DFT results

Pd3TaTi2Ge3 (space group #38) / PET-OMat-S (machine-learned potential) / volume: 16 Å³/atom
SnGe2O6 (space group #5), P1 ordering, 33% unlike pairs / MS2 (remark: doubtful: it includes the strain energy of another functional's geometry) / energy relative to the C2 order with 67% unlike pairs: 8.875 meV/atom
RuZrPb2O6 (space group #123) / MACE-MPA-0 (machine-learned potential) / lowest optical phonon at the zone centre (negative if imaginary): -119.1 cm⁻¹
ZrVN2Cl (space group #22) / DFT (r2SCAN) / volume: 15 Å³/atom
NbCaAsO6 (space group #149), lattice fixed to that of PbNbAsO6 / PW91 / calculated smallest direct gap: 2.300 eV
WMoCo6 (space group P-6m2), +0.5% biaxial strain in the (0001) plane / DFT-PBEsol / magnetic moment: 0.2 μB/atom
CaSO4 (space group #216), uniaxial strain ε = -2% along [111] / PBEsol+D3(BJ) / electron effective mass: 0.53 m_e
Ti2CN (space group #164), lattice fixed to that of Zr2CN / PET-MAD-S 1.6 (machine-learned potential) / lowest optical phonon at the zone centre (negative if imaginary): -210.0 cm⁻¹
PbCs2O3 (space group #63), biaxial ε∥ = +2%, (001) plane / DFT-PBEsol / energy relative to the unstrained cell: 4.056 meV/atom / mean in-plane stress, positive in tension: 1.571 GPa
WLi2O4 (space group #227), biaxial ε∥ = +2.4%, (001) plane / DFT-PBEsol / density: 5.648 g/cm³ / mean distance to the nearest neighbour: 1.875 Å / shortest distance from O to its first shell of neighbours: 1.797 Å / longest distance from O to its first shell of neighbours: 1.797 Å / strain normal to the (001) plane: -2.254 %
Fe2W (space group #194) / EAM (force field) / volume: 13 Å³/atom
SnCdPAs (space group #160), uniaxial strain ε = -2.4% along [0001] / PBE+D3 / volume: 27 Å³/atom
Al3NPAs (space group #156) / DFT-PBEsol / formation energy: -0.5 eV/atom
CaLiP (space group #189), biaxial ε∥ = +2%, (0001) plane / DFT (LDA) / electron effective mass: 0.36 m_e
MgGe2WO5 (space group #156) / DFT (r2SCAN) (remark: doubtful) / density of states within about 0.2 eV of the Fermi level: 0.296 states/eV per atom
L12 Cu3Pt / DFT (LDA) (remark: doubtful) / mean Fermi velocity: 5.217 10⁵ m/s
RuV2CoO6 (space group #146), +2% biaxial strain in (0001), no Poisson relaxation / DFT-PBEsol / magnetic moment: 0.3 μB/atom
V2TiZrO8 (space group #44) / DFT (LDA) / density: 4.957 g/cm³ / mean distance to the nearest neighbour: 1.883 Å / lattice constant a: 6.422 Å / lattice constant b: 6.507 Å / lattice constant c: 5.916 Å / mean distance from the Zr site to its 6 nearest neighbours: 2.055 Å
AlCuTe2 (space group #156), biaxial ε∥ = +1%, (0001) plane / PET-MAD-S 1.6+D3(BJ) (machine-learned potential) / lowest optical phonon at the zone centre (negative if imaginary): 43.01 cm⁻¹
Cu6MoZr (space group #25) / EAM (force field) (remark: without LO-TO splitting) / highest zone-center phonon: 278 cm-1
Pb2GaNbO6 (space group Amm2) / DFT-PBEsol / lowest optical phonon at the zone centre (negative if imaginary): 41.27 cm⁻¹
InNaS2 (space group #166), +3% biaxial strain in (0001), no Poisson relaxation / DFT (LDA) / energy relative to the unstrained cell: 15.43 meV/atom / mean in-plane stress, positive in tension: 4.154 GPa
TaTi3Si4 (space group Pmmm) / DFT (LDA) / formation energy: -0.5 eV/atom
alpha-AlAsO4 / DFT-PBEsol (remark: doubtful) / hole mass (harmonic mean over directions): 4.044 m_e